Simulation summary

Lu2YbTe4 (C2/m) was studied in HSE, where its bandgap calculated with the HSE06 hybrid functional equals 1.09 eV.

Within GGA-PBE, Pd2MgY2 (P4/mbm) is found to have a density of 6.11 g/cm^3, a signed distance to the hull of all other phases (positive above) of 5 meV/atom, a cohesive energy of 4.23 eV per atom and a density of states at the Fermi energy of 0.75 per eV per atom.

Within GGA-PBEsol, Fe2CuLiTe2Se2 (P2221) is found to have an enthalpy of formation of -0.19 eV per atom.

Na2Se (P-62m) was studied in HSE, where its calculated energy gap equals 2.42 eV.

CrNa2O4 (Cmcm) was studied in r²SCAN+U, where its density equals 2.84 g/cm^3. Experimentally, it has a density of 2.723 g/cm³ (orthorhombic, 298 K).

IrBiS (Pca21) was studied in vdW-DF3-opt2, where its mean atomic volume equals 19.8 A^3/atom.

Within r²SCAN+rVV10, Ta2CaLi2O7 (I4/mmm) is found to have an enthalpy of formation of -3.05 eV per atom.

BeMnSb (R3m) was studied in r²SCAN, where its mean atomic volume equals 17.5 A^3/atom.